Compound	Symmetry	System	Functional	Remark	Result	measured
Co3NiCu3(100)	I4mm, no. 107	film 3.7 angstroms in thickness	r2SCAN	-	electronic DOS in a window of about ±0.2 eV centered on the Fermi energy 0.731 states/eV per atom; DOS spin polarization near EF -58.28 %; max. atomic spin moment ms 2.104 μB	-
chalcopyrite ZnGeAs2	-	point defect Ta(Ge), dopant: Ta, 25%	PBEsol	-	calculated largest Eg near the Fermi energy 0.316 eV; calculated energy of the lowest unoccupied state relative to the highest occupied state 0.000 eV	undoped ZnGeAs2 (chalcopyrite, I-42d): band gap = 1.15 eV (300 K)
Cu2SiS2Se	Imm2, no. 44	-	PBEsol+D3(BJ)	doubtful	conduction-band effective mass 0.32 m0	-
Pt4GeSi	P4/mmm, no. 123	neutral point defect V(Si), cell size N_atoms = 24	PBEsol	-	electronic DOS in a window of about ±0.4 eV centered on the Fermi energy 0.344 states/eV per atom	-
ScIn4N5	Cm, no. 8	neutral point defect N(i), cell size N_atoms = 30	HSE06	doubtful	calculated largest Eg near the Fermi energy 0.740 eV	-
Cs2HfBr4ClI	I4mm, no. 107	-	evGW0@r2SCAN	-	calculated band gap Eg 5.58 eV	-
Hf4S3Se4Te	Pm, no. 6	neutral point defect V(S) (site 2 of 3), cell size N_atoms = 24	TM	doubtful: the moment doesn't fit the electron count, so bands are partly filled on this k-mesh	net spin magnetisation per cell 1.472 μB; max. atomic spin moment ms 0.226 μB	-
In5P4Sb(010)	Cm, no. 8	film 4.2 angstroms in thickness	r2SCAN	-	conduction band minimum below the vacuum level 3.49 eV	-
Mg2Pd3Sn2	R3m, no. 160	point defect Ag(Pd) (site 2 of 3), 1 out of 12	r2SCAN	-	electronic DOS in a window of about ±0.4 eV centered on the Fermi energy 0.363 states/eV per atom	-
wolframite-type FeMoO4(001)	P2/c, no. 13	film 9.8 angstroms in thickness	HSE06	doubtful: it includes the strain energy of another functional's geometry	surface energy σ 0.52 J m⁻²	-
HfTi5Nb2N8	I4/mmm, no. 139	vanadium at the Ti position (site 1 of 2), 1 out of 10	PBEsol	-	lattice parameter a 6.066 Å; cell length c 8.579 Å; average distance from the dopant site to its 6 nearest neighbors 2.140 Å; relative change in volume per atom -0.468 %	-
VCrPt6	P4/mmm	Au substituting for Pt (next to 8 Pt and 4 V), 1 in 24	PBEsol	-	electronic DOS in a window of about ±0.4 eV centered on the Fermi energy 0.966 states/eV per atom; DOS spin polarization near EF 58.72 %; net spin magnetisation per cell 15.91 μB; max. atomic spin moment ms 2.979 μB	-
Ca2ScPd3As4	P-4m2, no. 115	-	r2SCAN+SOC	-	electronic DOS in a window of about ±0.4 eV centered on the Fermi energy 0.365 states/eV per atom	-
SrTiF6	Fm-3m	(110) surface, 9.1 Å film	optB88-vdW	-	conduction band minimum below the vacuum level 5.03 eV	-
Ba2MgB2S6(100)	C2/m, no. 12	film 14.9 angstroms in thickness	LDA	-	conduction band minimum below the vacuum level 2.94 eV	-
AgCu2AsS4	I-42m	-	HSE06	-	calculated largest Eg near the Fermi energy 1.203 eV; calculated energy of the lowest unoccupied state relative to the highest occupied state 1.203 eV	-